Computed values

We ran DD-r2SCAN on a nearest-neighbor V_O–Zr_Hf pair in baddeleyite-type HfO2 (3-fold Hf-coordinated O site, mean distance 2.08 Å, total magnetic moment 0 μB for q = +2 and 1 μB for q = +1) and found that its offset ΔQ of the potential energy curve minima for charge states +2 and +1 is 3.21 amu^½ Å and its max. atomic displacement, +2/+1 is 0.21 angstrom.